Simulation summary

Task: estimate the r²SCAN+rVV10 result for tetragonal Hf$_{0.5}$Zr$_{0.5}$O$_2$:Ti (P42/nmc, Ti at 12.5% of cations) (in-plane lattice fixed to the polar phase's (111) plane at 0% biaxial strain, most stable orientation of this phase, one Hf$_{14}$Zr$_{14}$Ti$_4$O$_{64}$ special quasirandom structure) (remark: the tetragonal cell is distorted, and is tetragonal only on average).
Answer: mean bond length around Hf 2.114 Å

Q: What does r²SCAN+rVV10 give for SrHfO$_3$ perovskite with combined Bi_Sr and K_Sr substitution (1 and 1 per 8 f.u.) (most stable of the arrangements considered, mechanically free, symmetry Pm) (remark: not checked against measurements)?
A: The mean bond distance around Hf is 2.078 Å, the minimum Hf bond distance d$_{min}$ is 2.031 Å, the effective coordination number (ECN) of hafnium is 6, the largest deviation of Hf from its ideal lattice site is 0.05 Å and the largest deviation of O from its ideal lattice site is 0.52 Å.